| Crystal | Space group | Theory | Principal component of the electric field gradient at the osmium site [×10²¹ V/m²] | EFG asymmetry parameter η at the Os site | abs(CQ) for Os [MHz] | Highest zero-field quadrupole resonance frequency of the Os nuclei [MHz] |
|---|---|---|---|---|---|---|
| Li3OsO4 | P2/c | r²SCAN | 4.77 | 0.02 | 99.2 | 49.6 |